tetragonal KYSn2O6 in #121 | MACE-MPA-0 (machine-learned potential) | V/N: 13.2 Å³/atom
tetragonal CdSc2O4 in #82 | DFT (PBE) | V/N: 17.4 Å³/atom